formula  symmetry  system  method  remark  result
ZrN (zirconium mononitride)  Fm-3m  free-standing (110) slab, 0.65 nm thick,, 4 atomic layers  RPBE on rescaled r²SCAN geometries  this method missed its lab check on elements' work functions  work function Φ 3.03 eV
In(OH)2(H2O)-OSn(OH)3 in water  -  before any attack on the bond shown by the dash  ωB97M-V/SMD//B3LYP-D4  -  WBI(In–O_leaving) 0.54; intrinsic atomic orbital partial charge on the central indium atom 1.65 e; IAO-derived partial atomic charge on the O being displaced -1.06 e; HOMO energy -10.721 eV; LUMO level (possibly a diffuse orbital) -0.364 eV
the first transition state in the aqueous cleavage of the Si-Cl bond of SiCl3-Cl by F⁻  -  3 further explicit waters, etchant at 1 mol/L, associative path; at this point: Si-F forms  B3LYP-D4/C-PCM  -  r(Si–Cl_leaving) 2.088 Å; unsigned wavenumber of the imaginary mode 103 1/cm; silicon–fluorine separation along the forming bond 2.589 Å; angle of the bond being formed to the leaving-group bond 180 degrees
uncovered (110) face of molybdenum  -  Co atom (in C6H5CoO; bonded to 6 C, and to 2 Mo of the surface) of the adsorbed product of the step CoCp(CO)2 → Co(C5H5)(CO)* + CO*, coverage 0.89 per nm²  r²SCAN ΔSCF on r²SCAN+rVV10 geometries  not checked against measurements; the product may have lower forms; less sure for a transition metal in a compound  core-level Co 2p3/2 binding-energy shift (relative to Co bonded to 7 C in gaseous CoCp(CO)2, after adding the adsorbate-free surface's work function) -3.01 eV; initial-state part of the Co 2p3/2 shift (relative to Co bonded to 7 C in gaseous CoCp(CO)2, after adding the adsorbate-free surface's work function) 0.29 eV; final-state (screening) part of the Co 2p3/2 shift (relative to Co bonded to 7 C in gaseous CoCp(CO)2, after adding the adsorbate-free surface's work function) -3.30 eV
HCN adsorbed on the Si-terminated (10-11) surface of hexagonal MoSi2  -  -  rev-vdW-DF2  -  ZPE change on adsorption 0.11 eV; Bader net charge Q_ads -2.16 e; adsorbate-induced work function change, one adsorbate per 1.07 nm² -0.16 eV; highest-frequency harmonic mode of the adsorbate 3020 1/cm
pristine TiN(100) compared to amorphous Si3N4 bearing NH2 (4.3 nm⁻²) and NH (4.3 nm⁻²)  -  initial uptake of RuO4 after the inhibitor ethanethiol (100 Pa; a layer with a one-molecule gap in each cell wherever it stays), precursor at 10 Pa  transition-state theory on rev-vdW-DF2//r²SCAN+rVV10 (no better than guessing on published processes)  this method missed its lab check on sticking probabilities; first steps on ideal surfaces, not a film's selectivity; one patch of a glass that a learned potential made; the slab has a lower form; this approach missed its lab check on selectivity; uptake on TiN(100) is rough  orders of magnitude in uptake-rate ratio, TiN(100) over Si3N4, at 150 °C 9.5; orders of magnitude in uptake-rate ratio, TiN(100) over Si3N4, at 250 °C 9.0
hydroxylated α-phase Al2O3(0001) with 15.3 bridging OH per nm², after replacing 5.1 OH per nm² with Br  -  removal of one surface atom as AlBr3(g), 1.37 nm² cell  r²SCAN+rVV10  not checked against measurements; a rebuilt layer, which a real surface needn't reach; an upper bound  E_removal (easiest site found, any ligands from the surface) 3.26 eV
methylated amorphous SiO2 as a model for SiOCH, with 2.8 Si–CH3 nm⁻² and 1.4 OH nm⁻²  -  reaction O-H* + Si(OH)(OtBu)3 → O-Si(OH)(OtBu)2* + tBuOH (Si(OH)(OtBu)3 = tris(tert-butoxy)(hydroxy)silane), 1.45 nm² cell, gas at 10 Pa  transition-state theory on optB88-vdW//r²SCAN+rVV10  r2SCAN+rVV10 missed its lab check on sticking probabilities; one patch of a glass that a learned potential made; the slab may have a lower form  log10 of the net turnover frequency in s⁻¹ at 150 °C, neglecting competing reactions -1.8; log10 of the net turnover frequency in s⁻¹ at 250 °C, neglecting competing reactions -2.2; log10 of the net turnover frequency in s⁻¹ at 350 °C, neglecting competing reactions -2.5; log10 of the net turnover frequency in s⁻¹ at 450 °C, neglecting competing reactions -2.7
•C≡C3 dangling-bond defect centered on a top-layer Si site near the SiO2/4H-SiC{0001} interface (model 4)  -  0.9 Å into the 4H-SiC from interface 1, the Si face, (0001), of 4H-SiC against SiO2, total charge 0, reaction: among the atoms of C• + NH3, a step that breaks Si-N and forms C-N  r2SCAN  one path at one site in one model; a more direct path may be much lower; not checked against measurements  activation barrier in the forward direction 0.66 eV
clean (0001) facet of Ru  -  (cyclopentadienyl)tris(dimethylamido)hafnium adsorbed on a full inhibitor layer of butanoic acid (bound by nPrCOOH → C4H7O2* + ½ H2; 6.3 per nm²), 1.57 nm² cell  r²SCAN+rVV10  -  min. d(H···H) between adsorbate and inhibitor 2.19 Å; height of the precursor's Hf relative to the undisturbed layer's topmost non-H atom 4.1 Å; Bader net charge of the adsorbate 0.01 e
InGaZnO4 quenched into the amorphous state at 270 K ps⁻¹  -  O atom (bonded to 2 In and 1 Ga; 3.67 Å from the defect) at an O vacancy (charge +2; the missing O was bonded to 1 In and 3 Zn; nearest metals Zn at 1.9 Å, Zn at 2.1 Å, In at 2.6 Å, Zn at 2.9 Å and Ga at 3.3 Å)  HSE06 on r²SCAN geometries  such values missed their lab check; a learned potential made the glass; includes a lasting rearrangement of the glass  electric quadrupole coupling constant C_Q of the O-17 nucleus 4.64 MHz
extra molybdenum atom in organosilicate glass (SiCOH) with one methyl group per three Si  -  charge 0, mean over cells  r²SCAN+rVV10 on r²SCAN geometries  not checked against measurements; the glass is a bond-switching model; a saddle is unconfirmed; a lower path may be missing  diffusion barrier for 10 Å of travel starting at the global-minimum site 2.34 eV
uncovered (0001) face of cobalt  -  Cl atom (bonded to 3 Co of the surface; one of 2 alike) of reacted MoOCl4 (split into Cl2MoO (on Co) and 2 × Cl (on Co)), coverage 1.19 per nm²  PBEsol ΔSCF on r²SCAN+rVV10 geometries  not checked against measurements; other products may be lower  Cl 2p3/2 CLS vs. Mo-bonded Cl in gas-phase MoOCl4 (WF of the adsorbate-free surface added) -2.08 eV
*AlF3 → *AlF2 + *F on Al3Ta(110) (Al-terminated)  -  -  RPBE//rev-vdW-DF2  this method puts whole depositions too far uphill  ΔE_rxn (species adsorbed separately) 0.76 eV
near-interface trivalent silicon (two Si back bonds, one O back bond), HfO2 on Si(001)  -  0.4 Å into the Si from interface 1, the upper (001) face of Si against HfO2, total charge 0, reaction: Si• + H2O → Si-OH + H  LC-ωPBE  one path at one site in one model; the released atom ends up bonded, not free; an end point may not be fully relaxed; more than one step, with one saddle converged; not checked against measurements  apparent activation energy relative to the separated neutral dangling bond and gas-phase H2O 0.49 eV
β-Si3N4(0001) surface with 6.0 NH2 and 6.0 NH groups per nm²  -  Ta atom (in C6H20N4Ta; bonded to 4 N, and to N of the surface) of the adsorbed product of the step N-Ta(NMe2)4* + NH3 → N-Ta(NH2)(NMe2)3* + HNMe2 (earlier: Ta(NMe2)5 binds at N-H and loses NMe2 as HNMe2), coverage 0.67 per nm²  HSE06 ΔSCF on r²SCAN+rVV10 geometries  its lab check passed, but had no case like this; its calibration, in a metal, may not carry over; the product may have lower forms; less sure for a transition metal in a compound  Ta 4f7/2 core-level binding energy (CLBE, from the surface's pre-adsorption vacuum level, aligned to one measured peak) 28.65 eV
amorphous indium gallium zinc oxide with an atomic ratio of In:Ga:Zn = 4:1:1  -  O atom (bonded to 3 In and 1 Zn; 2.91 Å from the defect) at an O vacancy holding one H (charge +1; as H on metal; the missing O was bonded to 2 In and 1 Ga; nearest metals In at 2.0 Å, In at 2.2 Å, Ga at 2.9 Å, In at 3.3 Å and In at 3.9 Å)  r2SCAN  such values missed their lab check; a learned potential made the glass; includes a lasting rearrangement of the glass  electric quadrupole coupling constant C_Q of the O-17 nucleus 2.78 MHz; electric field gradient asymmetry parameter 0.46
gas-phase reaction SiCl(CH3)3 + Si(O)(OSiH3)2 → Si(CH3)3(OSiCl(OSiH3)2)  -  second reactant: a molecular model of a silanone, which is an Si=O; surface modeled: silica  ωB97X-D3(BJ)  -  Hirshfeld charge on the less positive Si at the reaction site in the product 0.46 e; Hirshfeld charge on the more positive Si at the reaction site in the product 0.56 e
gaseous Ge(SH)⁻  -  anion of: (sulfanyl)germanium  ωB97M-V//ωB97X-D3(BJ)  -  multiplicity of the most stable spin state 3
clean TiN(100) surface  -  MoO2Cl2 adsorbed on a full inhibitor layer of hexanethiol (bound by HexSH → C6H13S* + ½ H2; 5.6 per nm²), 1.78 nm² cell  r²SCAN+rVV10  not checked against measurements; its electronic state is in doubt  molecular E_ads, negative for exothermic adsorption -0.36 eV
the gas-phase dissociative ionization e⁻ + SnH3(NMe2) → SnH3⁺ + NMe2 + 2 e⁻  -  -  r²SCAN-D4//ωB97X-D3(BJ)  not checked against measurements  0 K thermochemical limit for the reaction 10.00 eV
BSG oxide with a 4:15 B-to-Si atomic ratio (simulation cell Si30B8O72)  -  reaction B-O + NH3 → B-NH2 + H-O of one molecule with one B-O bond, at one 1.36 Å bond picked as typical, with the attacked B bonded to 3 O, and the leaving O to 1 B and 1 Si at an angle of 125° to the bond  r²SCAN+rVV10  not checked against measurements; the glass is a bond-switching model  encounter complex energy relative to the infinitely separated molecule and glass -0.90 eV
a 4-atom Cu cluster on bare monoclinic HfO2(-111)  -  lowest form found, unreacted with the surface  PBEsol  the same calculation in r2SCAN+rVV10 missed its lab check  energy gain per atom on clustering of isolated adatoms (positive if clustering is favourable) 1.18 eV; detachment energy of one atom to an isolated adatom 1.81 eV; E/atom above the bulk metal 1.43 eV; energy released per atom on forming the adsorbed cluster from free gas-phase atoms (positive if exothermic) 2.64 eV; fragmentation energy into adsorbed clusters of 2 and 2 atoms 0.87 eV
amorphous indium gallium zinc oxide with an atomic ratio of In:Ga:Zn = 1:4:1  -  Ga atom (bonded to 4 O; 3.39 Å from the defect) at interstitial H (charge -1; as H on metal; nearest metals Zn at 1.6 Å, Ga at 1.8 Å, Ga at 2.7 Å, Ga at 3.4 Å and Ga at 3.4 Å)  LAK on r²SCAN geometries  such values missed their lab check; a learned potential made the glass; usually not the lowest form at this charge  gallium-71 quadrupolar coupling C_Q 11.2 MHz